DFT results

Formula & Symmetry & Case & Theory & Remark & Result \\
\hline
orthorhombic HfTi$_2$AlN & Cmcm & (110) facet, 11.9-Å-thick slab & HSE06 & - & density of states within about 0.2 eV of the Fermi level 0.523 states/eV per atom \\
monoclinic Mg$_4$PdBi & C2/c & - & r²SCAN+SOC & - & density of states within about 0.4 eV of the Fermi level 0.310 states/eV per atom \\
monoclinic Ge$_5$Si & P2$_1$ & In$_{\mathrm{Si}}$ center, substitution level 1/4 & r²SCAN & - & lattice constant a 5.958 Å; lattice constant c 5.958 Å; mean distance from the doped site to its 4 nearest neighbours 2.664 Å; change in volume per atom 2.459 % \\
cubic Cs$_2$KNiF$_6$ & Fm-3m & (110) facet, 12.5-Å-thick slab & r²SCAN & doubtful & net magnetic moment 0.17 μB per atom \\
YPt2Sn & P63/mmc & - & r²SCAN & - & lattice constant a 4.526 Å; lattice constant c 9.090 Å; density 12.31 g/cm³; mean distance to the nearest neighbour 2.800 Å; shortest distance between two atoms 2.735 Å \\
tetragonal MgScNi & P4/mmm & (101) facet, 9.1-Å-thick slab & vdW-DF2 & - & theoretical band gap 0.00 eV \\
LaCo$_2$Zn$_5$ & - & thin (010)-oriented layer, ~7 Å thick, indexed on the ordered crystal's axes, outermost Zn replaced by Ag & HSEsol & doubtful & density of states within about 0.2 eV of the Fermi level 0.424 states/eV per atom \\
tetragonal BaPd$_2$Sb$_2$ & P4/nmm & (100) facet, 4.7-Å-thick slab & r²SCAN+SOC & - & work function 3.49 eV \\